Calculations on Rh3Ta (space group P6_3/mmc) with PET-OMat-S (machine-learned potential) yield a formation enthalpy of -0.59 eV per atom.
With SevenNet-l3i5 (machine-learned potential), we obtain for BaSrAg4Ge2Si2 (space group Amm2) (+4.5% biaxial strain in the (001) plane) a cell volume per atom of 23.0 Å^3/atom.
Calculations on Ca2AgCuAs2 (space group P-6m2) (on the lattice of Sr2AgCuAs2) with r²SCAN yield an average nearest-neighbor distance of 2.795 Å and an average distance from the Ca site to its 12 nearest neighbors of 3.309 Å.
With r²SCAN, we obtain for InB3N4 (space group Pm) (remark: without LO-TO splitting) an ω_max(Γ) of 1235 cm^-1.